Task: estimate the r2SCAN on HSE06 geometries result for F on O's site next to N on O's site in alpha-Al2O3 in R-3c (charge -1, spin 1/2, about C1 symmetry, nucleus: O with 4 Al at 1.82 to 2.01 Å, 3.46 Å from the atom with the most spin) (remark: this charge is never the stable one; in a test radical the isotropic part was over 25% off the all-electron value).
Answer: isotropic ¹⁷O hyperfine coupling a -22.9 MHz and axial ¹⁷O hyperfine coupling b (A∥ = a + 2b) -1.30 MHz

Task: estimate the DD-PBE0 on HSE06 geometries result for a nitrogen interstitial defect complexed with silicon replacing hafnium in monoclinic hafnia (charge +2, spin 1/2, about C1 symmetry, nucleus: O with 1 N at 1.32 Å and 3 Hf at 2.26 to 2.74 Å, 1.32 Å from the atom with the most spin).
Answer: isotropic ¹⁷O hyperfine coupling a -14.6 MHz, axial ¹⁷O hyperfine coupling b (A∥ = a + 2b) -23.7 MHz, quadrupole coupling eQVzz/h of ¹⁷O -13.3 MHz and net spin on the atom (in its Voronoi cell) 0.126 electrons